Calculated properties

crystal; symmetry; case; functional; remark; γ_surf [J/m2]
(001) HfPd₈Al₂ surface; #71; 6.1 Å film; r2SCAN; -; 1.62
(101̄0) Y₂Co₃Ge surface; #194; 13.4 Å film; PBEsol; -; 1.73
(100) LaRuFeP₂ surface; #119; 5.9 Å film; MACE-MPA-0 (machine-learned potential); -; 1.49
(110) Ti₅WRu₄ surface; #123; 8.6 Å film; HSE06; doubtful: it includes the strain energy of another functional's geometry; 3.04
(001) VTaO₄ surface; #14; 10.0 Å film; PBEsol; -; 1.37
(110) V₃Mo surface; #63; 9.8 Å film; PBEsol; -; 3.10
(101̄1) Ta₆Co₇ μ phase surface; -; 4.1 Å film; EAM (force field); -; 2.36
La2Ir; P-3m1; (10-10) surface, 3.6 Å film; r2SCAN; -; 0.96